First-principles data

monoclinic GeSi13 in No. 8, under 0.5 GPa
functional: PBEsol
remark: doubtful
conduction-band effective mass: 0.26 m_0

triclinic Al2PAs in No. 1
functional: r2SCAN
conduction-band effective mass: 0.31 m_0

monoclinic Cu2SiSe3 in No. 14, (001)-plane biaxial strain: +1.5%, cell clamped out of plane
functional: PBEsol
conduction-band effective mass: 0.11 m_0

rhombohedral Ba2CaB6O12 in No. 148
functional: WC
conduction-band effective mass: 0.55 m_0

tetragonal Ca2Cu2ZnO2S2 in No. 139
functional: HLE17
conduction-band effective mass: 0.29 m_0

triclinic C18H10F3NO6S4 in No. 2, under 2 GPa
functional: optPBE-vdW
conduction-band effective mass: 6.21 m_0

monoclinic C9H9ClO3 in No. 4, under 2 GPa
functional: HSE06+D3(BJ)
remark: doubtful
conduction-band effective mass: 4.04 m_0

cubic caesium manganese chloride
functional: HSE06
conduction-band effective mass: 0.35 m_0

triclinic Mg3Zn3S5Se in No. 1, -1.2% [100] uniaxial strain
functional: PBEsol
conduction-band effective mass: 0.20 m_0

Sc2GaAlN4 in I-4
functional: PBEsol
conduction-band effective mass: 1.66 m_0

CaZnO2 in Pmmn, +1.2% biaxial strain in the (001) plane
functional: vdW-DF2
conduction-band effective mass: 0.33 m_0

monoclinic CdC2N2S2 in No. 15
functional: r2SCAN
conduction-band effective mass: 1.21 m_0

Ba2ZrSnO6 in P4/mmm
functional: r2SCAN
conduction-band effective mass: 0.33 m_0

Lu3CuO6 in P-1, -1.5% uniaxial strain along [010]
functional: PBEsol
remark: doubtful: the gap is so narrow that the bands may be inverted
conduction-band effective mass: 1.72 m_0

monoclinic C18H14N2S4 in No. 14
functional: r2SCAN+D4
conduction-band effective mass: 3.09 m_0

tetragonal MgCdZn2S4 in No. 121, under biaxial strain of +1.5% in the (001) plane
functional: PBEsol
conduction-band effective mass: 0.18 m_0

Cs2Rb2Mg4Sb3As in I4mm
functional: HISS
conduction-band effective mass: 0.30 m_0

tetragonal LiCdBN2 in No. 119
functional: r2SCAN
conduction-band effective mass: 0.45 m_0

SrCaPb2S4 in Imma
functional: r2SCAN
remark: doubtful
conduction-band effective mass: 0.36 m_0

rhombohedral MgAl2GeO6 in No. 148
functional: BLYP
conduction-band effective mass: 0.43 m_0

monoclinic Ti3Ni3PtBi4 in No. 8
functional: PBEsol
remark: doubtful: the gap is so narrow that the bands may be inverted
conduction-band effective mass: 0.57 m_0

monoclinic C2H6Hg2O6S2 in No. 15, under 1.5 GPa
functional: LDA
conduction-band effective mass: 0.59 m_0

monoclinic Ge2SnSSe2 in No. 5, C2 ordered phase, 56% dissimilar pairs
functional: LAK
remark: doubtful
conduction-band effective mass: 0.17 m_0

Sn2BiScSe2S3 in Cm, +3.6% biaxial strain in the (001) plane, other dimensions held
functional: r2SCAN
remark: doubtful
conduction-band effective mass: 0.25 m_0